compound; symmetry; system; functional; remark; result
LiMgPtSn; F-43m; -; LDA; -; "density of states within about 0.2 eV of the Fermi level 0.264 states/eV per atom; mean Fermi velocity 9.875 10⁵ m/s"
NiAlGe; F-43m; +2.4% uniaxial strain along [110], other dimensions held; r²SCAN+SOC; -; "density of states within about 0.2 eV of the Fermi level 0.337 states/eV per atom; mean Fermi velocity 8.935 10⁵ m/s; energy relative to the unstrained cell 5.493 meV/atom; uniaxial stress, positive in tension 5.049 GPa"
SnTaS₃Se; P3m1, No. 156; -; MS-PBEl; -; density of states within about 0.2 eV of the Fermi level 0.343 states/eV per atom
La₃Sb₂S; P-3m1, No. 164; -; HISS; -; density of states within about 0.2 eV of the Fermi level 0.297 states/eV per atom
Ge₃Si₂C; I-4m2, No. 119; +1% biaxial strain in the (001) plane; PBEsol+D3(BJ); -; density of states within about 0.2 eV of the Fermi level 0.047 states/eV per atom
LaFeGa5; P4/mmm; -; LDA (VWN); "not the ground state; doubtful"; density of states within about 0.2 eV of the Fermi level 0.495 states/eV per atom
indium tin sulfide In₄SnS₃; I4/mmm, No. 139; -; r2SCAN; -; density of states within about 0.2 eV of the Fermi level 0.251 states/eV per atom
intermetallic LaRh₃Ga₂; P6/mmm, No. 191; -; LDA (VWN); doubtful; density of states within about 0.2 eV of the Fermi level 0.581 states/eV per atom